HSE06 predicts that Zn on B's site in BN (space group F-43m) (charge +1, spin 1, about C3v symmetry) has a net spin on all the B atoms of -0.02 electrons, a net spin on all the N atoms of 1.88 electrons and a net spin on all the Zn atoms of 0.14 electrons.